Computed values

compound	space group	method	result
tetragonal titanium niobium oxide TiNbO₄	I4₁md	r2SCAN+U	average Bader charge of Ti 2.12 e; average Bader charge of Nb 2.89 e; average Bader charge of O -1.25 e
La2Ni4Cu5	Fmmm	r2SCAN	average Bader charge of La 1.44 e; average Bader charge of Ni -0.39 e; average Bader charge of Cu -0.26 e
monoclinic lanthanum gallium telluride La₄GaTe₃	P2/c	r2SCAN+rVV10	average Bader charge of La 1.50 e; average Bader charge of Ga -1.86 e; average Bader charge of Te -1.38 e
monoclinic GeNTe	Cm	r2SCAN+rVV10	average Bader charge of Ge 0.36 e; average Bader charge of N -0.02 e; average Bader charge of Te -0.34 e
tetragonal niobium rhodium arsenide Nb₄Rh₅As₅	I-4	r2SCAN	average Bader charge of Nb 1.45 e; average Bader charge of Rh -0.72 e; average Bader charge of As -0.44 e
orthorhombic strontium zinc tin selenide Sr₂ZnSnSe₅	Cmc2₁	r2SCAN+rVV10	average Bader charge of Sr 1.52 e; average Bader charge of Zn 0.78 e; average Bader charge of Sn 1.36 e; average Bader charge of Se -1.04 e
CrPa8S17	C2/m	r2SCAN	average Bader charge of Cr 1.36 e; average Bader charge of Pa 2.22 e; average Bader charge of S -1.13 e
monoclinic TlSrGeCl₅	C2/c	r2SCAN+rVV10	average Bader charge of Tl 0.76 e; average Bader charge of Sr 1.63 e; average Bader charge of Ge 1.16 e; average Bader charge of Cl -0.71 e
tetragonal calcium platinum silicide CaPtSi₃	I4mm	r2SCAN	average Bader charge of Ca 1.42 e; average Bader charge of Pt -2.11 e; average Bader charge of Si 0.23 e
KBaSbO4	I4mm	r2SCAN	average Bader charge of K 0.83 e; average Bader charge of Ba 1.58 e; average Bader charge of Sb 3.02 e; average Bader charge of O -1.36 e
hexagonal neodymium beryllium chromium sulfide Nd₃BeCrS₇	P6₃	r2SCAN	average Bader charge of Nd 1.98 e; average Bader charge of Be 1.68 e; average Bader charge of Cr 1.36 e; average Bader charge of S -1.28 e
cubic FeRh₂Zn intermetallic	Fm-3m	r2SCAN	average Bader charge of Fe 0.73 e; average Bader charge of Rh -0.57 e; average Bader charge of Zn 0.41 e
NiRhTe4	P2/m	r2SCAN+rVV10	average Bader charge of Ni 0.07 e; average Bader charge of Rh -0.21 e; average Bader charge of Te 0.04 e
Ti2TaCo	P4/mmm	r2SCAN	average Bader charge of Ti 1.13 e; average Bader charge of Ta -0.87 e; average Bader charge of Co -1.39 e
monoclinic ZrTi₃Bi₂ intermetallic	C2/m	r2SCAN	average Bader charge of Zr 0.99 e; average Bader charge of Ti 0.57 e; average Bader charge of Bi -1.36 e
monoclinic PdSe₂Cl₆	C2/c	r2SCAN+rVV10	average Bader charge of Pd 0.46 e; average Bader charge of Se 0.82 e; average Bader charge of Cl -0.35 e
C15 LuCo₂	-	r2SCAN	average Bader charge of Lu 1.40 e; average Bader charge of Co -0.70 e
AcH(CN2)	Cmcm	r2SCAN	average Bader charge of Ac 2.25 e; average Bader charge of C 1.72 e; average Bader charge of N -1.65 e; average Bader charge of H -0.68 e
C3H6N7NaO2	C2/c	r2SCAN+rVV10	average Bader charge of Na 0.89 e; average Bader charge of C 1.23 e; average Bader charge of O -1.29 e; average Bader charge of N -0.69 e; average Bader charge of H 0.47 e
AgTeF6	P-31c	r2SCAN	average Bader charge of Ag 0.99 e; average Bader charge of Te 3.13 e; average Bader charge of F -0.69 e
orthorhombic V₂NiPd₆ intermetallic	Fmmm	r2SCAN	average Bader charge of V 1.23 e; average Bader charge of Ni -0.02 e; average Bader charge of Pd -0.41 e
orthorhombic calcium gallium silicide Ca₂GaSi	Amm2	r2SCAN	average Bader charge of Ca 1.36 e; average Bader charge of Ga -1.15 e; average Bader charge of Si -1.57 e
cubic strontium calcium tungsten oxide Sr₂CaWO₆	Fm-3m	r2SCAN	average Bader charge of Sr 1.67 e; average Bader charge of Ca 1.55 e; average Bader charge of W 3.17 e; average Bader charge of O -1.34 e
hexagonal Cu₃Ga intermetallic	P6₃/mmc	r2SCAN	average Bader charge of Cu -0.08 e; average Bader charge of Ga 0.23 e
monoclinic Zr₄Ti₂C₃S₃	C2/c	r2SCAN	average Bader charge of Zr 1.83 e; average Bader charge of Ti 1.63 e; average Bader charge of C -2.16 e; average Bader charge of S -1.37 e
orthorhombic Cu₅PS₄Cl₂	Amm2	r2SCAN	average Bader charge of Cu 0.60 e; average Bader charge of P 1.22 e; average Bader charge of S -0.73 e; average Bader charge of Cl -0.65 e
triclinic C₉H₉F₃N₄O₄	P-1	r2SCAN+rVV10	average Bader charge of C 1.14 e; average Bader charge of H 0.21 e; average Bader charge of O -1.23 e; average Bader charge of N -1.31 e; average Bader charge of F -0.67 e
orthorhombic vanadium oxide V₂O₅	Pnma	r2SCAN+rVV10	average Bader charge of V 2.30 e; average Bader charge of O -0.92 e
tetragonal lithium mercury oxide Li₂HgO₂	I4/mmm	r2SCAN	average Bader charge of Li 0.90 e; average Bader charge of Hg 0.72 e; average Bader charge of O -1.26 e
C4H6N6O5	P21	r2SCAN+rVV10	average Bader charge of C 1.13 e; average Bader charge of H 0.19 e; average Bader charge of O -0.64 e; average Bader charge of N -0.40 e
triclinic calcium manganese tantalum oxide Ca₂MnTaO₆	P-1	r2SCAN+U	average Bader charge of Ca 1.61 e; average Bader charge of Mn 1.87 e; average Bader charge of Ta 2.98 e; average Bader charge of O -1.35 e
tetragonal Ba₅AgIn₄ intermetallic	P4/mmm	r2SCAN	average Bader charge of Ba 1.12 e; average Bader charge of Ag -1.09 e; average Bader charge of In -1.12 e